Sc2AgZn (Pmma) was studied in OFR2 (remark: doubtful: it includes the strain energy of another functional's geometry), where its ΔHf equals -0.33 eV per atom. Within LDA, Ta3MoSe6Te2 (Pmm2) (remark: doubtful: it includes the strain energy of another functional's geometry) is found to have a ΔHf of -0.65 eV per atom. Within PET-OMat-S (machine-learned potential), Ni6Ge2Si (P-62m) is found to have a ΔHf of -0.39 eV per atom. MgZn3STe3 (Amm2) was studied in AM05 (remark: doubtful: it includes the strain energy of another functional's geometry), where its ΔHf equals -0.50 eV per atom. RuNi2Pt2Pd (I4mm) was studied in PBEsol, where its ΔHf equals 0.00 eV per atom. Within MS-B86bl, Cs2LiMnH6 (P-3m1) is found to have a ΔHf of -0.21 eV per atom. Within r2SCAN, ZnNi5 (P6/mmm) is found to have a ΔHf of 0.18 eV per atom. ordered Sr0.25Ca0.75S (Cmmm) was studied in BEEF-vdW, where its ΔHf equals -2.27 eV per atom. Within r2SCAN, Ti4Pd (I4/mmm) is found to have a ΔHf of -0.24 eV per atom. Within SOGGA11, Pt2Ni (P-3m1) is found to have a ΔHf of -0.10 eV per atom. SnZnSe2 (I-42d) was studied in PBEsol, where its ΔHf equals -0.36 eV per atom. InTiTe2 (P4/mmm) was studied in LDA (remark: doubtful: it includes the strain energy of another functional's geometry), where its ΔHf equals -0.20 eV per atom. Within MACE-MPA-0 (machine-learned potential), CdPdPtGe2 (I-4m2) (remark: doubtful: it relaxed to a cell whose proportions differ from the given one's by over 8%) is found to have a ΔHf of -0.24 eV per atom. Within r2SCAN, RbCu2Zn2As3 (P-4m2) is found to have a ΔHf of -0.25 eV per atom. CoCu3Pt4 (P4/mmm) was studied in MACE-MPA-0 (machine-learned potential), where its ΔHf equals -0.14 eV per atom. CaNi5Se6 (C2/m) was studied in PBEsol, where its ΔHf equals -0.45 eV per atom. In5SbS4Te5 (P3m1) was studied in GAM (remark: doubtful: it includes the strain energy of another functional's geometry), where its ΔHf equals -0.08 eV per atom. Within BEEF-vdW, SrBi3Fe3TiO12 (R3) (remark: doubtful: it includes the strain energy of another functional's geometry) is found to have a ΔHf of -1.70 eV per atom. ordered K0.4Li0.6Br (C2/m) was studied in PBEsol, where its ΔHf equals -1.73 eV per atom. Within HSE06, MgIn4Sb4S (R3m) (remark: doubtful: it includes the strain energy of another functional's geometry) is found to have a ΔHf of -0.40 eV per atom. KDyTe2 (R-3m) was studied in MACE-MPA-0 (machine-learned potential), where its ΔHf equals -1.43 eV per atom. Sc4PdPt3 (R-3m) was studied in r2SCAN, where its ΔHf equals -1.24 eV per atom. Within PBEsol, Sr2CaMgCu4Sb4 (C2/m) is found to have a ΔHf of -0.56 eV per atom. Within r2SCAN, MoIr5 (Cmmm) is found to have a ΔHf of -0.22 eV per atom.